First-principles data

* nitrided SiO2/Si(110), Si dangling bond (backed by three Si, a centre of the Pb family) (charge +1; 1.3 Å into the Si from the interface; nearest its centre are Si at 0.0 Å, Si at 2.3 Å and Si at 2.3 Å) in a stack: PBEsol on HSE06 geometries (remark: atoms' shifts narrowly missed their lab check; one small model of the interface) defect-induced initial-state Si 2p core-level shift for one atom 0.0 Å from the defect center 1.11 eV, initial-state contribution to the defect-induced Si 2p binding-energy shift ΔE_B, averaged over 2 atoms 2.3 Å from the defect center (algebraically lower of 2 distinct shifts at that distance) 0.48 eV, defect-induced initial-state Si 2p binding-energy shift for one atom 2.3 Å from the defect center (higher-valued of 2 site types at that distance) 0.62 eV, defect-induced initial-state O 1s core-level shift for one atom 3.2 Å from the defect center 0.39 eV, defect-induced initial-state Si 2p core-level shift for one atom 3.3 Å from the defect center 0.54 eV, defect-induced initial-state O 1s core-level shift for one atom 3.4 Å from the defect center 0.46 eV
* La-doped HfO2/SiO2 on Si(001), Si dangling bond (backed by two Si and one O) (charge 0; spin moment 1 μB; 0.5 Å into the Si from the Si/SiO2 interface at the channel's upper face; nearest its centre are Si at 0.0 Å, O at 1.7 Å and Si at 2.3 Å) in a stack: PBEsol on HSE06 geometries (remark: atoms' shifts narrowly missed their lab check; one small model of the interface) defect-induced initial-state Si 2p core-level shift for one atom 3.7 Å from the defect center 0.01 eV, defect-induced initial-state O 1s core-level shift for one atom 3.8 Å from the defect center -0.01 eV, defect-induced initial-state Si 2p core-level shift for one atom 3.8 Å from the defect center -0.01 eV, initial-state ΔBE(Si 2p) due to the defect (avg. of 3 atoms, 3.9 Å from defect center) 0.00 eV, defect-induced initial-state O 1s core-level shift for one atom 4.0 Å from the defect center 0.00 eV, defect-induced initial-state O 1s core-level shift for one atom 4.1 Å from the defect center -0.01 eV